Simulation summary

When Ti2TaVS8 in No. 35 (+1.5% biaxial strain in the (100) plane) is calculated with hybrid DFT (HSE06), the total magnetic moment per atom is 0.2 μ_B/atom.

When lithium nitride hydride in No. 88 (+2% biaxial strain in the (100) plane) is calculated with DFT (PBEsol), the calculated band gap is 1.9 eV.

When PbGeCSi in No. 160 (at 8 GPa) is calculated with DFT (PBEsol), the change in cell volume is -7.201 %.

When hexagonal lutetium(III) oxide (+0.75% biaxial strain in the (0001) plane) is calculated with LAK, the calculated band gap is 4.4 eV. In experiments on unstrained Lu2O3 (cubic, Ia-3), the band gap is 5.8 eV.